DFT results

We ran r²SCAN on MgZnO2 in C2/m (on the lattice of MgMnO2) and found that its electron band mass is 0.28 m0.

We ran GGA-PBEsol on Pb4SeS3 in Pm-3m and found that its volume is 26 Å^3/atom.

We ran MACE-MPA-0 (machine-learned potential) on InAlO3 in R3c, No. 161 (ε = -4.5% along [11-20], all other strain components zero) (remark: without LO-TO splitting) and found that its highest-frequency Γ mode without LO–TO splitting is 709 cm-1.

When SnHfSr2O6 in C2/m, No. 12 is calculated with GGA-PBE, the formation energy per atom is -2.8 eV/atom.